{"formula": "otherwise H-terminated Si(001)-(2×1)", "case": "reaction Si2H6(g) → SiH3* + SiH3* (dissociative adsorption) at neighbouring atoms of two dimers in one row (bare Si and bare Si), 2.36 nm² cell", "xc": "transition-state theory on RPBE//r2SCAN+rVV10", "remark": "r2SCAN+rVV10 missed its lab check on barriers", "log10(rate/s⁻¹) per free site from the gas at 1 Torr, 400 °C": -2.7, "log10(rate/s⁻¹) per free site from the gas at 1 Torr, 600 °C": -1.5, "log10(rate/s⁻¹) per free site from the gas at 1 Torr, 800 °C": -0.8, "log10(rate/s⁻¹) per free site from the gas at 1 Torr, 1000 °C": -0.3}
{"formula": "SiO2(101) surface in the α-cristobalite phase with a silanol number of 4.9 OH/nm² (single silanols)", "case": "etch step (*O)2SiF2 + NH3(g) → (*O)SiF2(NH2) + *OH (NH3 breaking the Si-O back bond; once the site has reacted with 1 HF), 1.63 nm² cell", "xc": "transition-state theory on HSE06-D3(BJ)//r2SCAN+rVV10 with a ωB97M-V cluster correction", "remark": "r2SCAN+rVV10 missed its lab check on barriers", "log10(r/s⁻¹) for barrier crossing per vacant site from the gas at 1 Torr and 250 °C": -6.4, "log10(r/s⁻¹) for barrier crossing per vacant site from the gas at 1 Torr and 600 °C": -3.0, "log10 k (k in s⁻¹, reaction from the adsorbed state, 25 °C)": -12.6, "log10 k (k in s⁻¹, reaction from the adsorbed state, 250 °C)": -2.1, "log10 k (k in s⁻¹, reaction from the adsorbed state, 600 °C)": 3.5}